Computed values

MS2 predicts that Y3Zn intermetallic (P4/mmm) has a density of states within about 0.2 eV of the Fermi level of 1.218 states/eV per atom and a mean Fermi velocity of 2.324 10⁵ m/s.
DFT-PBEsol predicts that S2Se4Sn2W (P3m1) has a density of states within about 0.2 eV of the Fermi level of 0.264 states/eV per atom.